First-principles data

At the B3LYP-D4/C-PCM with no outer waters level, [Hg(C2H3O2)2(H2O)2] in aqueous solution (distorted seesaw, singlet, ligand bound by 2 carboxyl O; ligand, in any protonation state: acetate) shows a bond length from Hg to the ligand's carboxyl O of 2.084 Å, a shortest bond length from Hg to water of 2.630 Å and a longest bond length from Hg to water of 2.679 Å.